VMg₂I₆ (space group P3̄1m), atomically thin sheet, 2L; r2SCAN+D3(BJ) (remark: doubtful); harmonic mean of the directional hole effective masses: 2.480 m_e
ZrSn₂F₈ (space group C2/m); r2SCAN+rVV10; harmonic mean of the directional hole effective masses: 1.073 m_e
InTlZn₃Se₆ (space group R3); BEEF-vdW; harmonic mean of the directional hole effective masses: 0.200 m_e; energy of mixing ΔE_mix (reference states: Zn₃In₂Se₆ and Zn₃Tl₂Se₆, both in space group R3): 0.407 meV/atom
Sb₂Ga₂O₄SeS (space group I4mm); GGA-PBEsol; harmonic mean of the directional hole effective masses: 0.602 m_e; maximum zone-centre vibrational frequency of the computational cell: 606.1 1/cm
SrCa3Zr4O12 (space group Pm); GGA-PBEsol (remark: doubtful); harmonic mean of the directional hole effective masses: 0.951 m_e
Ga₃Al₅In₄P₆As₆ (space group P1); r²SCAN; harmonic mean of the directional hole effective masses: 0.274 m_e; energy of mixing ΔE_mix (reference states: In₂Ga₄P₃As₃ and In₂Al₄P₃As₃, both in space group P1): 2.227 meV/atom
HgZn₂S₃ (space group Cmc2₁); r²SCAN; harmonic mean of the directional hole effective masses: 0.376 m_e; G_VRH: 27.25 GPa; Young's modulus (Voigt–Reuss–Hill average): 72.51 GPa; ν_VRH: 0.330; longitudinal wave velocity of the polycrystalline aggregate: 4.418 km s⁻¹; polycrystalline transverse sound velocity: 2.224 km s⁻¹
Pb₂MgS₃ (space group P3̄m1); GGA-PBEsol; harmonic mean of the directional hole effective masses: 0.225 m_e; G_VRH: 32.63 GPa; Young's modulus (Voigt–Reuss–Hill average): 83.85 GPa; elastic stiffness c11: 99.66 GPa; elastic stiffness c12: 42.07 GPa
TiMg₂SiN₄ (space group Pmn2₁); AM05; harmonic mean of the directional hole effective masses: 1.305 m_e
PtSnTiS₆ (space group Cm); HSE (remark: doubtful); harmonic mean of the directional hole effective masses: 0.807 m_e
cobalt(III) chloride (space group C2/m), atomically thin sheet, number of layers: 1; rVV10; harmonic mean of the directional hole effective masses: 3.715 m_e
SnPb₅S₄Se₂ (space group P3̄m1); MS2 (remark: doubtful: the gap is so narrow that the bands may be inverted); harmonic mean of the directional hole effective masses: 0.112 m_e